Relaxed structures from a DFT study of Ga at the Σ13 (320)[001] symmetric tilt grain boundary in fcc Cu

They can include metastable forms and reference structures, such as a clean host or a free molecule. Learned potentials proposed many of the starting structures, and made any amorphous part.

A slab (Cu150Ga), relaxed in r2SCAN with the first 24 atoms held:
151
Lattice="5.3635 6.4461 0 -5.3635 6.4461 0 0 0 37.28" pbc="T T F"
Cu 0.001 3.443 16.398
Cu -1.787 9.889 16.398
Cu 1.788 9.889 16.398
Cu 0.001 1.024 16.873
Cu -1.787 7.47 16.873
Cu 1.788 7.47 16.873
Cu -1.787 4.942 17.011
Cu 1.788 4.942 17.011
Cu 0.001 11.388 17.011
Cu -1.787 2.52 18.138
Cu 1.788 2.519 18.138
Cu -3.575 6.287 18.144
Cu 0.001 6.287 18.144
Cu 3.576 6.287 18.144
Cu 0.001 8.966 18.138
Cu -1.787 4.937 19.281
Cu 1.788 4.937 19.281
Cu 0.001 11.383 19.281
Cu 0.001 1.023 19.424
Cu -1.787 7.469 19.424
Cu 1.788 7.469 19.424
Cu 0.001 3.444 19.907
Cu -1.787 9.89 19.907
Cu 1.788 9.89 19.907
Ga -1.786 10.39 5.97
Cu -0.021 1.475 6.491
Cu -1.786 7.949 6.459
Cu 1.814 7.921 6.491
Cu -1.786 5.484 6.932
Cu 1.807 5.457 6.892
Cu -0.016 11.903 6.893
Cu 1.744 2.976 7.32
Cu 0.048 9.422 7.32
Cu -1.786 2.989 7.358
Cu -3.578 6.942 7.812
Cu 0.006 6.943 7.812
Cu 3.578 6.951 7.843
Cu -3.569 4.466 8.279
Cu -0.002 4.466 8.28
Cu 3.578 4.49 8.407
Cu -0.001 2.001 8.858
Cu -1.786 8.449 8.868
Cu 1.793 8.448 8.858
Cu -1.786 5.968 9.335
Cu 1.776 5.967 9.348
Cu 0.016 12.413 9.348
Cu -1.786 3.483 9.821
Cu 1.778 3.481 9.814
Cu 0.012 9.928 9.814
Cu -3.573 7.452 10.342
Cu 0 7.452 10.342
Cu 3.577 7.442 10.353
Cu -3.567 4.965 10.796
Cu -0.006 4.965 10.796
Cu 3.576 4.971 10.835
Cu 0 2.485 11.328
Cu -1.787 8.935 11.337
Cu 1.791 8.931 11.328
Cu 0.007 0.011 11.831
Cu -1.786 6.463 11.816
Cu 1.782 6.457 11.83
Cu -1.787 3.962 12.284
Cu 1.784 3.963 12.278
Cu 0.005 10.409 12.278
Cu -3.576 7.952 12.849
Cu 0.002 7.952 12.849
Cu 3.577 7.95 12.847
Cu -3.568 5.461 13.261
Cu -0.005 5.461 13.261
Cu 3.577 5.466 13.277
Cu 0 2.972 13.832
Cu -1.787 9.421 13.838
Cu 1.79 9.418 13.831
Cu 0.002 0.528 14.324
Cu -1.788 6.976 14.317
Cu 1.788 6.974 14.323
Cu -1.787 4.438 14.706
Cu 1.786 4.442 14.7
Cu 0.004 10.888 14.7
Cu -3.575 8.465 15.41
Cu 0 8.465 15.41
Cu 3.576 8.463 15.409
Cu -3.574 5.969 15.692
Cu -0.002 5.969 15.692
Cu 3.576 5.969 15.699
Cu -3.575 5.969 20.596
Cu 0 5.968 20.596
Cu 3.576 5.969 20.596
Cu -3.575 8.464 20.885
Cu 0.001 8.464 20.885
Cu 3.576 8.464 20.882
Cu -1.787 4.443 21.593
Cu 1.789 4.444 21.594
Cu 0.001 10.889 21.593
Cu 0.001 0.528 21.972
Cu -1.787 6.974 21.972
Cu 1.789 6.975 21.971
Cu 0.001 2.975 22.46
Cu -1.787 9.42 22.459
Cu 1.789 9.421 22.459
Cu -3.574 5.464 23.027
Cu 0.001 5.464 23.027
Cu 3.577 5.465 23.029
Cu -3.574 7.954 23.444
Cu 0.002 7.954 23.444
Cu 3.577 7.954 23.444
Cu -1.787 3.966 24.016
Cu 1.79 3.967 24.017
Cu 0.001 10.413 24.017
Cu 0.001 0.017 24.469
Cu -1.787 6.462 24.469
Cu 1.789 6.463 24.468
Cu 0.002 2.489 24.96
Cu -1.787 8.935 24.959
Cu 1.789 8.935 24.959
Cu -3.575 4.967 25.486
Cu 0.001 4.967 25.486
Cu 3.577 4.967 25.488
Cu -3.574 7.456 25.946
Cu 0.001 7.456 25.946
Cu 3.577 7.456 25.946
Cu -1.787 3.48 26.482
Cu 1.789 3.48 26.483
Cu 0.001 9.926 26.483
Cu -1.787 5.965 26.953
Cu 1.789 5.965 26.953
Cu 0.002 12.411 26.953
Cu 0.002 2.007 27.442
Cu -1.786 8.452 27.442
Cu 1.789 8.453 27.442
Cu -3.574 4.477 27.95
Cu 0.002 4.477 27.95
Cu 3.578 4.477 27.951
Cu -3.574 6.975 28.417
Cu 0.002 6.974 28.416
Cu 3.578 6.975 28.416
Cu -1.786 2.977 28.999
Cu 1.791 2.978 29
Cu 0.002 9.424 28.999
Cu -1.786 5.463 29.464
Cu 1.79 5.463 29.463
Cu 0.003 11.909 29.464
Cu 0.002 1.511 29.916
Cu -1.786 7.957 29.917
Cu 1.789 7.957 29.916
Cu 0.002 3.993 30.352
Cu -1.785 10.439 30.354
Cu 1.79 10.438 30.353
Cu -3.574 6.471 30.773
Cu 0.001 6.471 30.771
Cu 3.578 6.472 30.771

A slab (Cu149Ga), relaxed in r2SCAN with the first 24 atoms held:
150
Lattice="5.3635 6.4461 0 -5.3635 6.4461 0 0 0 37.28" pbc="T T F"
Cu 0.001 3.443 16.398
Cu -1.787 9.889 16.398
Cu 1.788 9.889 16.398
Cu 0.001 1.024 16.873
Cu -1.787 7.47 16.873
Cu 1.788 7.47 16.873
Cu -1.787 4.942 17.011
Cu 1.788 4.942 17.011
Cu 0.001 11.388 17.011
Cu -1.787 2.52 18.138
Cu 1.788 2.519 18.138
Cu -3.575 6.287 18.144
Cu 0.001 6.287 18.144
Cu 3.576 6.287 18.144
Cu 0.001 8.966 18.138
Cu -1.787 4.937 19.281
Cu 1.788 4.937 19.281
Cu 0.001 11.383 19.281
Cu 0.001 1.023 19.424
Cu -1.787 7.469 19.424
Cu 1.788 7.469 19.424
Cu 0.001 3.444 19.907
Cu -1.787 9.89 19.907
Cu 1.788 9.89 19.907
Cu 0.002 1.496 6.509
Cu -1.785 7.942 6.51
Cu 1.79 7.942 6.509
Cu -1.786 5.475 6.939
Cu 1.79 5.475 6.939
Cu 0.002 11.921 6.939
Cu -1.786 2.986 7.359
Cu 1.789 2.986 7.36
Cu 0.002 9.433 7.36
Cu -3.574 6.944 7.828
Cu 0.002 6.944 7.83
Cu 3.577 6.944 7.829
Cu -3.574 4.456 8.282
Cu 0.002 4.456 8.282
Cu 3.577 4.456 8.282
Cu 0.002 2.006 8.866
Cu -1.786 8.452 8.866
Cu 1.79 8.452 8.865
Cu -1.786 5.962 9.347
Cu 1.79 5.962 9.347
Cu 0.002 12.407 9.347
Cu -1.786 3.485 9.824
Cu 1.789 3.485 9.824
Cu 0.001 9.931 9.825
Cu -3.575 7.45 10.346
Cu 0.001 7.449 10.347
Cu 3.577 7.449 10.346
Cu -3.575 4.963 10.797
Cu 0.001 4.963 10.797
Cu 3.577 4.963 10.798
Cu 0.001 2.487 11.332
Cu -1.787 8.933 11.332
Cu 1.789 8.933 11.332
Cu 0.001 0.013 11.824
Cu -1.787 6.459 11.824
Cu 1.789 6.459 11.824
Cu -1.787 3.963 12.284
Cu 1.789 3.963 12.284
Cu 0.001 10.409 12.285
Cu -3.575 7.951 12.85
Cu 0.001 7.95 12.85
Cu 3.577 7.951 12.85
Cu -3.575 5.461 13.259
Cu 0.001 5.461 13.259
Cu 3.577 5.461 13.259
Cu 0.001 2.972 13.833
Cu -1.787 9.418 13.833
Cu 1.789 9.418 13.833
Cu 0.001 0.527 14.32
Cu -1.787 6.973 14.32
Cu 1.789 6.973 14.32
Cu -1.787 4.44 14.703
Cu 1.789 4.44 14.703
Cu 0.001 10.886 14.703
Cu -3.575 8.464 15.411
Cu 0 8.463 15.41
Cu 3.576 8.463 15.411
Cu -3.575 5.967 15.692
Cu 0 5.968 15.691
Cu 3.576 5.967 15.692
Cu -3.574 5.969 20.596
Cu 0 5.97 20.597
Cu 3.575 5.97 20.595
Cu -3.575 8.465 20.883
Cu 0.001 8.466 20.876
Cu 3.576 8.465 20.884
Cu -1.787 4.443 21.592
Cu 1.788 4.443 21.592
Cu 0.001 10.889 21.594
Cu 0 0.528 21.972
Cu -1.788 6.976 21.977
Cu 1.789 6.975 21.977
Cu 0 2.975 22.461
Cu -1.788 9.422 22.46
Cu 1.789 9.422 22.46
Cu -3.574 5.466 23.028
Cu 0.001 5.467 23.029
Cu 3.576 5.466 23.028
Cu -3.576 7.956 23.443
Cu 0.001 7.961 23.429
Cu 3.578 7.955 23.443
Cu -1.787 3.968 24.015
Cu 1.788 3.968 24.015
Cu 0.001 10.416 24.018
Cu 0.001 0.018 24.47
Cu -1.787 6.464 24.475
Cu 1.789 6.464 24.475
Cu 0.001 2.492 24.964
Cu -1.791 8.938 24.962
Cu 1.792 8.938 24.962
Cu -3.573 4.97 25.488
Cu 0.001 4.969 25.492
Cu 3.574 4.971 25.488
Cu -3.575 7.459 25.947
Cu 0 7.464 25.921
Cu 3.577 7.46 25.947
Cu -1.784 3.484 26.488
Cu 1.786 3.484 26.488
Cu 0.001 9.928 26.479
Cu -1.788 5.968 26.963
Cu 1.79 5.968 26.964
Cu 0.001 12.416 26.953
Cu 0.001 2.013 27.447
Cu -1.789 8.458 27.448
Cu 1.791 8.457 27.447
Cu -3.577 4.479 27.951
Cu 0.001 4.484 27.964
Cu 3.579 4.479 27.951
Cu -3.571 6.982 28.418
Cu 0.001 6.984 28.376
Cu 3.573 6.981 28.418
Cu -1.791 2.979 29.013
Cu 1.794 2.979 29.013
Cu 0.002 9.431 28.99
Cu -1.796 5.464 29.477
Cu 1.799 5.464 29.478
Cu 0.002 11.917 29.459
Cu 0.002 1.517 29.913
Cu -1.771 7.96 29.936
Cu 1.774 7.959 29.935
Cu 0.001 3.989 30.376
Cu -1.775 10.446 30.357
Cu 1.779 10.446 30.357
Cu -3.587 6.485 30.777
Cu 3.591 6.486 30.777
Ga 0.001 6.465 30.868

A slab (Cu149Ga), relaxed in r2SCAN with the first 24 atoms held:
150
Lattice="5.3635 6.4461 0 -5.3635 6.4461 0 0 0 37.28" pbc="T T F"
Cu 0.001 3.443 16.398
Cu -1.787 9.889 16.398
Cu 1.788 9.889 16.398
Cu 0.001 1.024 16.873
Cu -1.787 7.47 16.873
Cu 1.788 7.47 16.873
Cu -1.787 4.942 17.011
Cu 1.788 4.942 17.011
Cu 0.001 11.388 17.011
Cu -1.787 2.52 18.138
Cu 1.788 2.519 18.138
Cu -3.575 6.287 18.144
Cu 0.001 6.287 18.144
Cu 3.576 6.287 18.144
Cu 0.001 8.966 18.138
Cu -1.787 4.937 19.281
Cu 1.788 4.937 19.281
Cu 0.001 11.383 19.281
Cu 0.001 1.023 19.424
Cu -1.787 7.469 19.424
Cu 1.788 7.469 19.424
Cu 0.001 3.444 19.907
Cu -1.787 9.89 19.907
Cu 1.788 9.89 19.907
Cu 0.003 1.497 6.511
Cu -1.785 7.944 6.51
Cu 1.79 7.944 6.51
Cu -1.785 5.476 6.939
Cu 1.79 5.476 6.94
Cu 0.002 11.921 6.939
Cu -1.785 2.987 7.36
Cu 1.79 2.987 7.36
Cu 0.002 9.434 7.359
Cu -3.573 6.945 7.829
Cu 0.002 6.945 7.829
Cu 3.578 6.945 7.829
Cu -3.573 4.457 8.28
Cu 0.002 4.457 8.283
Cu 3.578 4.457 8.282
Cu 0.002 2.007 8.866
Cu -1.785 8.453 8.866
Cu 1.79 8.453 8.866
Cu -1.785 5.962 9.347
Cu 1.79 5.962 9.347
Cu 0.002 12.408 9.346
Cu -1.786 3.486 9.825
Cu 1.79 3.486 9.824
Cu 0.002 9.932 9.824
Cu -3.574 7.45 10.347
Cu 0.002 7.45 10.347
Cu 3.577 7.45 10.347
Cu -3.574 4.963 10.796
Cu 0.001 4.963 10.797
Cu 3.578 4.964 10.797
Cu 0.001 2.487 11.333
Cu -1.786 8.934 11.333
Cu 1.79 8.933 11.333
Cu 0.001 0.013 11.824
Cu -1.786 6.459 11.824
Cu 1.789 6.459 11.824
Cu -1.787 3.964 12.285
Cu 1.789 3.964 12.284
Cu 0.001 10.409 12.285
Cu -3.574 7.951 12.851
Cu 0.001 7.951 12.85
Cu 3.577 7.951 12.85
Cu -3.574 5.461 13.257
Cu 0.001 5.461 13.259
Cu 3.577 5.461 13.259
Cu 0.002 2.972 13.833
Cu -1.786 9.418 13.833
Cu 1.789 9.418 13.834
Cu 0.001 0.527 14.32
Cu -1.787 6.973 14.32
Cu 1.789 6.973 14.32
Cu -1.786 4.44 14.704
Cu 1.79 4.441 14.703
Cu 0.002 10.887 14.704
Cu -3.575 8.464 15.412
Cu 0.001 8.464 15.41
Cu 3.576 8.463 15.411
Cu -3.575 5.968 15.69
Cu 0 5.968 15.691
Cu 3.577 5.968 15.691
Cu -3.575 5.971 20.592
Cu 0 5.97 20.596
Cu 3.576 5.97 20.595
Cu -3.575 8.464 20.886
Cu 0.001 8.465 20.884
Cu 3.576 8.465 20.882
Cu -1.787 4.444 21.593
Cu 1.788 4.445 21.593
Cu 0.001 10.891 21.594
Cu 0 0.531 21.974
Cu -1.787 6.977 21.974
Cu 1.788 6.977 21.973
Cu 0.001 2.976 22.46
Cu -1.787 9.423 22.459
Cu 1.789 9.422 22.464
Cu -3.574 5.471 23.016
Cu 0.002 5.467 23.027
Cu 3.576 5.467 23.026
Cu -3.574 7.956 23.447
Cu 0.002 7.957 23.443
Cu 3.577 7.957 23.443
Cu -1.785 3.97 24.017
Cu 1.789 3.969 24.017
Cu 0.001 10.415 24.016
Cu 0 0.019 24.472
Cu -1.785 6.466 24.472
Cu 1.79 6.467 24.471
Cu 0.001 2.493 24.96
Cu -1.786 8.939 24.96
Cu 1.79 8.938 24.967
Cu -3.574 4.974 25.469
Cu 0.002 4.972 25.485
Cu 3.577 4.972 25.485
Cu -3.575 7.457 25.947
Cu 0.002 7.46 25.949
Cu 3.577 7.459 25.949
Cu -1.784 3.483 26.485
Cu 1.79 3.483 26.482
Cu -0.001 9.93 26.485
Cu -1.785 5.969 26.959
Cu 1.79 5.971 26.954
Cu 0.001 12.415 26.959
Cu 0.004 2.009 27.444
Cu -1.788 8.456 27.443
Cu 1.79 8.46 27.449
Cu -3.574 4.489 27.922
Cu 0.004 4.483 27.949
Cu 3.576 4.484 27.949
Cu -3.573 6.979 28.418
Cu 0.005 6.986 28.419
Cu 3.574 6.987 28.419
Cu -1.774 2.986 29.006
Cu 1.791 2.986 28.995
Cu -0.009 9.432 29.006
Cu -1.774 5.47 29.469
Cu 1.791 5.485 29.462
Cu -0.009 11.917 29.469
Cu 0.017 1.516 29.92
Cu -1.799 7.961 29.919
Cu 1.79 7.978 29.949
Cu 0.026 4.005 30.356
Cu -1.808 10.451 30.356
Ga 1.791 10.424 30.464
Cu -3.573 6.449 30.788
Cu 0.003 6.487 30.777
Cu 3.578 6.488 30.777
